Simulation summary

We ran VASP (PBEsol with hybrid band edges) on BP (dopant: Be, doping density: 10^17.3/cm³, growth: 725 °C at anion share 0.6) and found that its base-10 logarithm of the hole concentration per cm³ is 17.20, its acceptor transition level relative to the VBM is 0.0792 eV and its supersaturation expressed as a chemical potential difference is -0.0502 eV. When CdTe, doped with 10^17.2 cm⁻³ As, grown at 1000 °C with anion share 0.25 is calculated with our DFT code (r²SCAN), the base-10 logarithm of the hole concentration per cm³ is 17.83, the acceptor transition level relative to the VBM is 0.0518 eV and the supersaturation expressed as a chemical potential difference is -1.19 eV. When BAs–BP alloy (10% BP) doped with Be to 10^19.2 cm⁻³, grown at 725 °C, anion share 1 and a hydrogen partial pressure of 10^−3.5 bar, with a post-growth anneal at 575 °C is calculated with VASP (PBEsol with hybrid band edges), the base-10 logarithm of the hole concentration per cm³ is 19.20 and the supersaturation expressed as a chemical potential difference is 0.270 eV. We ran VASP (PBEsol with hybrid band edges) on GaAs (dopant: Mg, doping density: 10^17.55/cm³, growth: 700 °C at anion share 0.45) and found that its base-10 logarithm of the hole concentration per cm³ is 17.51, its acceptor transition level relative to the VBM is 0.0203 eV, its compensating charge density (log10 of the value in cm⁻³) is 13.16 and its supersaturation expressed as a chemical potential difference is -0.285 eV. When InAs with 47% GaAs, doped with 10^18.8 cm⁻³ Be, grown at 900 °C with anion share 1 and 10^−1 bar of hydrogen, annealed at 400 °C is calculated with VASP (PBEsol), the base-10 logarithm of the hole concentration per cm³ is 18.81 and the supersaturation expressed as a chemical potential difference is -0.645 eV. We ran our DFT code (r²SCAN) on 700 °C-grown Ge with 10^20.05/cm³ Ga doping and 10^20/cm³ Sn co-doping and found that its base-10 logarithm of the hole concentration per cm³ is 20.05 and its acceptor transition level relative to the VBM is 0.00847 eV. When Si:Ga ([Ga] = 10^19 cm⁻³) grown at 1100 °C is calculated with VASP (PBEsol with hybrid band edges), the base-10 logarithm of the hole concentration per cm³ is 19.00, the log₁₀ of the solute saturation concentration in cm⁻³ is 19.88 and the supersaturation expressed as a chemical potential difference is -0.400 eV. We ran HSE (33% exact exchange) defect energies in mass action on SnO (dopant: Li, doping density: 10^19.15/cm³, growth: 540 °C at anion share 1) and found that its base-10 logarithm of the hole concentration per cm³ is 19.00, its compensating charge density (log10 of the value in cm⁻³) is 13.4 and its supersaturation expressed as a chemical potential difference is -0.0578 eV. When Al-doped 4H-SiC (N_Al = 10^18.3 cm⁻³, T_growth = 1800 °C, anion share = 0.8) is calculated with VASP (PBEsol with hybrid band edges), the base-10 logarithm of the hole concentration per cm³ is 16.09, the acceptor transition level relative to the VBM is 0.354 eV, the compensating charge density (log10 of the value in cm⁻³) is 14.22 and the supersaturation expressed as a chemical potential difference is -1.07 eV. When InAs–GaAs alloy (47% GaAs) doped with Cd to 10^18.5 cm⁻³, grown at 600 °C, anion share 0.6 and a hydrogen partial pressure of 10^−1 bar, with a post-growth anneal at 400 °C is calculated with VASP (PBEsol with hybrid band edges), the base-10 logarithm of the hole concentration per cm³ is 18.50, the acceptor transition level relative to the VBM is 0.0219 eV, the compensating charge density (log10 of the value in cm⁻³) is 15.05 and the supersaturation expressed as a chemical potential difference is -0.0603 eV. We ran our DFT code (r²SCAN) on ZnTe (dopant: P, doping density: 10^16.8/cm³, growth: 485 °C at anion share 0.42) and found that its base-10 logarithm of the hole concentration per cm³ is 16.83, its acceptor transition level relative to the VBM is 0.0447 eV and its supersaturation expressed as a chemical potential difference is -0.755 eV. When ZnTe–45% MgTe solid solution with 10^16 cm⁻³ N doping, grown at 1000 °C (anion share 0.3) is calculated with VASP (PBEsol with hybrid band edges), the base-10 logarithm of the hole concentration per cm³ is 15.91, the compensating charge density (log10 of the value in cm⁻³) is 14.98 and the supersaturation expressed as a chemical potential difference is -0.358 eV. When Si, doped with 10^20.25 cm⁻³ Ga and 10^20.6 cm⁻³ Sn, grown at 900 °C with 10^0 bar of hydrogen, annealed at 725 °C is calculated with VASP (PBEsol with hybrid band edges), the base-10 logarithm of the hole concentration per cm³ is 20.24, the acceptor transition level relative to the VBM is 0.0431 eV and the supersaturation expressed as a chemical potential difference is 0.376 eV. When Si with 20% Ge, doped with 10^18.8 cm⁻³ B, grown at 720 °C with 10^0 bar of hydrogen is calculated with VASP (PBEsol with hybrid band edges), the base-10 logarithm of the hole concentration per cm³ is 18.80, the compensating charge density (log10 of the value in cm⁻³) is 13.1, the log₁₀ of the solute saturation concentration in cm⁻³ is 18.83 and the supersaturation expressed as a chemical potential difference is -0.0106 eV. We ran our DFT code (r²SCAN) on WSe2, doped with 10^20.1 cm⁻³ Nb, grown at 1100 °C with anion share 0.8 and found that its base-10 logarithm of the hole concentration per cm³ is 20.10, its acceptor transition level relative to the VBM is 0.0823 eV, its log₁₀ of the solute saturation concentration in cm⁻³ is 21.03 and its supersaturation expressed as a chemical potential difference is -0.576 eV. When InAs with 47% GaAs, doped with 10^16.1 cm⁻³ Zn, grown at 500 °C with anion share 0.2 and 10^−1 bar of hydrogen, annealed at 400 °C is calculated with VASP (PBEsol), the base-10 logarithm of the hole concentration per cm³ is 18.05, the acceptor transition level relative to the VBM is 0.0181 eV, the log₁₀ of the solute saturation concentration in cm⁻³ is 19.94 and the supersaturation expressed as a chemical potential difference is -0.825 eV. We ran VASP (PBEsol) on GaSb (dopant: Zn, doping density: 10^19/cm³, growth: 700 °C at anion share 0.5) and found that its base-10 logarithm of the hole concentration per cm³ is 19.58, its compensating charge density (log10 of the value in cm⁻³) is 15.01 and its supersaturation expressed as a chemical potential difference is -0.748 eV. We ran our DFT code (r²SCAN) on SnSe (dopant: Na, doping density: 10^19.95/cm³, growth: 200 °C at anion share 1) and found that its base-10 logarithm of the hole concentration per cm³ is 19.95, its acceptor transition level relative to the VBM is 0.00104 eV, its compensating charge density (log10 of the value in cm⁻³) is 12.86 and its supersaturation expressed as a chemical potential difference is 0.0961 eV. We ran VASP (PBEsol with hybrid band edges) on CuGaSe2 grown at 650 °C (anion share 1, Cu share 1) with Zn at a doping level of 10^20.7 cm⁻³ and found that its base-10 logarithm of the hole concentration per cm³ is 17.54, its acceptor transition level relative to the VBM is 0.0408 eV, its compensating charge density (log10 of the value in cm⁻³) is 20.28 and its supersaturation expressed as a chemical potential difference is -0.188 eV. When InAs–47% GaAs solid solution with 10^18.6 cm⁻³ Zn doping, grown at 700 °C (anion share 0.8) is calculated with VASP (PBEsol), the base-10 logarithm of the hole concentration per cm³ is 18.65, the acceptor transition level relative to the VBM is 0.0181 eV, the log₁₀ of the solute saturation concentration in cm⁻³ is 20.59 and the supersaturation expressed as a chemical potential difference is -0.779 eV. When Ge:Ga ([Ga] = 10^20.21 cm⁻³) grown at 800 °C is calculated with HSE (25% exact exchange in Si, 33% in Ge) defect energies with mass action, the base-10 logarithm of the hole concentration per cm³ is 20.21 and the supersaturation expressed as a chemical potential difference is -0.309 eV. We ran our DFT code (r²SCAN) on SnS (dopant: Ag, doping density: 10^19.3/cm³, growth: 650 °C at anion share 1) and found that its base-10 logarithm of the hole concentration per cm³ is 20.34, its compensating charge density (log10 of the value in cm⁻³) is 15.6, its log₁₀ of the solute saturation concentration in cm⁻³ is 20.01 and its supersaturation expressed as a chemical potential difference is -0.145 eV. When Cu2O, doped with 10^17.6 cm⁻³ Be, grown at 1100 °C with anion share 1 is calculated with VASP (PBEsol), the base-10 logarithm of the hole concentration per cm³ is 20.81 and the supersaturation expressed as a chemical potential difference is 1.10 eV. When MoSe2 (dopant: Nb, doping density: 10^20.6/cm³, growth: 1100 °C at anion share 0.7) is calculated with VASP (PBEsol), the base-10 logarithm of the hole concentration per cm³ is 20.60, the acceptor transition level relative to the VBM is 0.0840 eV, the log₁₀ of the solute saturation concentration in cm⁻³ is 21.17 and the supersaturation expressed as a chemical potential difference is -0.406 eV.